Calculated properties

Task: estimate the r2SCAN result for an O atom (bonded to 4 Ga; 2.43 Å from the defect) at an O vacancy (charge +2; the missing O was bonded to 1 In and 2 Ga; nearest metals Ga at 2.2 Å, Ga at 2.4 Å, Ga at 2.8 Å, Ga at 2.8 Å and In at 2.9 Å) in amorphous In-Ga mixed oxide with a molar In-to-Ga ratio of 1:5 (remark: not checked against measurements; a learned potential made the glass; without the cell's charged background, about 0.2 eV higher per unit of positive charge; with the core hole its sign may differ).
Answer: initial-state chemical shift of the O 1s binding energy from its mean in the defect-free film 0.55 eV and O 1s binding energy shift in the initial-state approximation, relative to the same atom without the defect 0.52 eV